First-principles data

## Mo3Se5S, sheet
PW91 results
remark: doubtful
ionization energy: 5.57 eV

## PtTe2, sheet
HSE06@PBE results
ionization energy: 4.94 eV

## ordered W0.5Mo0.5Se2, ultrathin sheet, +2.25% uniaxial strain in its plane, at right angles to a shortest lattice vector, other dimensions held
PBE results
ionization energy: 5.28 eV

## InI, ultrathin sheet, -1.6% biaxial strain in its plane
PBE results
ionization energy: 4.55 eV

## H2ZnO2, ultrathin sheet
r2SCAN results
ionization energy: 4.07 eV

## SnSb2Te4, ultrathin sheet, -1.2% biaxial strain in its plane
HSE06 results
ionization energy: 4.93 eV

## HfW2S3Se3, ultrathin sheet, +1% biaxial strain in its plane
HSE06@PBE results
ionization energy: 5.86 eV

## SnSe2, ultrathin sheet
revPBE results
ionization energy: 6.02 eV

## MoSe2, ultrathin sheet, on the lattice of MoS2
HSE06 results
ionization energy: 5.56 eV

## HfSSe, ultrathin sheet
PW91 results
ionization energy: 5.77 eV

## ZrS2, ultrathin sheet
PBEsol results
ionization energy: 6.84 eV

## Bi2Br3I3, sheet, +2.4% uniaxial strain in its plane, at right angles to a shortest lattice vector
HSE06@PBE results
remark: doubtful
ionization energy: 7.31 eV

## GeBi2Te4, ultrathin sheet, +0.5% uniaxial strain in its plane, at right angles to a shortest lattice vector
PBE results
remark: doubtful
ionization energy: 4.63 eV

## Sn4S5Se3, sheet
r2SCAN results
remark: doubtful
ionization energy: 6.40 eV

## Ga2SeS, sheet
LDA results
remark: doubtful
ionization energy: 6.34 eV

## Tl2O, ultrathin sheet
PBE results
ionization energy: 4.72 eV